Computed values

At the DFT (r2SCAN) level, the Ge-C pair (Ge on Si's site and C off-centre on a vacant Ni site) in NiSi [Pnma] (MnP type structure, 96-site supercell, 2.01 Å apart, on lattice sites 2.26 Å apart, sharing 1 host neighbour, C beside 3 Si and 1 Ni) shows a closest C-Si contact of 1.88 Å and an off-centre shift of carbon relative to its lattice site of 0.94 Å.
According to DFT (r2SCAN), C diffusing interstitially in RhSi [Pnma, orthorhombic] (at the highest saddle for diffusion in three dimensions, C next to 2 Si and 2 Rh) has a closest C-Si contact of 1.77 Å, a closest C-Rh contact of 2.12 Å, a C offset from the nearest ideal Si position of 1.33 Å and a jump length λ of the carbon atom of 1.70 Å.